Calculated properties

tetragonal Re₂AuNaO₈ [I4̄]; r2SCAN meta-GGA; calculated direct gap E_g,dir: 1.680 eV
tetragonal ZrO₂, ε_biax = +2% in the (001) plane; GW (G0W0@PBE); calculated direct gap E_g,dir: 5.160 eV; vs expt.: ZrO2 (tetragonal, P42/nmc): smallest direct gap 5.87 eV (film, nanostructure, 5 nm layers in Al2O3 nanolaminate, Al2O3 absorption subtracted, optical transmission and reflection)